Computed values

[r²SCAN+rVV10] RbAsS3 (Immm): cell volume per atom = 28.0 Å³ per atom
[HSEsol] Sc23TaTe12S24 (Pmm2): cell volume per atom = 24.2 Å³ per atom
[DFT (r2SCAN)] ScHf6N9 (C2/m): magnetic moment = 0.00 μB per atom
[DFT (r2SCAN)] La3MnSi5 (P-62c): heat of formation = -0.70 eV atom⁻¹
[r²SCAN+rVV10] LiMg4SbTe3 (R3m): modulus of rigidity = 16 GPa, Young's modulus E = 42 GPa
[DFT (r2SCAN)] Sc7Ga(AsO4)8 (Cmm2), treated as non-magnetic: heat of formation = -2.34 eV atom⁻¹
[r²SCAN+rVV10] Sn4TeS3 (Pm): bulk modulus = 31 GPa
[r²SCAN+rVV10] AgCd2GaTe4 (I-42m): bulk modulus = 46 GPa
[r²SCAN+rVV10] LiGdHg14Be4Se20 (P1), (01-1) surface: γ_surf = 0.40 J/m^2
[DFT (r2SCAN)] ordered PdIn0.5Al0.5 (P4/mmm): magnetic moment = 0.00 μB per atom
[r²SCAN+U] KNi2TiO3(AsO4) (R-3), (0001)-oriented surface: valence band maximum below the vacuum level = 4.62 eV
[DFT (r2SCAN)] AgAl4O7 (C2/m), (100) surface: γ_surf = 0.37 J/m^2
[DFT (r2SCAN)] Mg3Pd4Sb (Im-3m): bulk modulus = 116 GPa
[DFT (r2SCAN)] RbZr4O2N3 (R-3m): bulk modulus = 176 GPa
[r²SCAN+rVV10] Li3InSb2 (I-42d), (1 1 0)-oriented surface: γ_surf = 0.57 J/m^2
[r²SCAN+rVV10, against HSE06's band edges] KAgTeS3 (P21/c), P at the S position (P_S): depth of the defect's deepest level from the nearer band edge = 1.17 eV, acceptor ionization energy = 1.17 eV, classical capture barrier = 0.88 eV
[r²SCAN+U] rhodonite (MnSiO3): modulus of rigidity = 45 GPa, Young's modulus E = 118 GPa
[DFT (r2SCAN)] Ni3PdSe2 (Pmma) (remark: the magnetic order is undecided): magnetic moment = 0.00 μB per atom
[rev-vdW-DF2] Ge3As2Te6 (Cm): cell volume per atom = 28.6 Å³ per atom
[DD-RSH-CAM with spin-orbit coupling] Ca2WTeO8 (P2): calculated band gap = 6.02 eV
[hybrid DFT (HSE06)] BPH (R3m): calculated Eg (direct) = 4.11 eV
[hybrid DFT (HSE06)] Tl3Y5O12 (P63mc): calculated Eg (direct) = 2.69 eV, density = 7.00 g/cm^3, signed distance to the hull of all other phases (positive above) = 35 meV atom⁻¹
[DFT (r2SCAN)] K2NiF4-type Ca2SiO4, (1 1 4)-oriented surface: γ_surf = 1.12 J/m^2
[DFT (r2SCAN)] LaYPb6 (Fm-3m): density = 10.33 g/cm^3, signed distance to the hull of all other phases (positive above) = 10 meV atom⁻¹, cohesive energy of the solid = 3.58 eV atom⁻¹, electronic DOS g(EF) = 0.64 per eV per atom